At the DD-PBE0 on HSE06 geometries level, a complex of Mg incorporated on the Zr sublattice and an interstitial H atom (Mg_Zr–H_i) in monoclinic zirconia in P21/c (charge 0, spin 1/2, about C1 symmetry, nucleus: H with 1 O at 0.99 Å, 1 Mg at 2.12 Å and 1 Zr at 2.50 Å, part of the defect, 2.94 Å from the atom with the most spin) (remark: this charge is never the stable one) shows a ¹H isotropic hyperfine coupling constant of -0.56 MHz, a ¹H anisotropic hyperfine constant b (A∥ = a + 2b) of 2.37 MHz and a N↑ − N↓ in the atom's Voronoi cell of 0.000 electrons.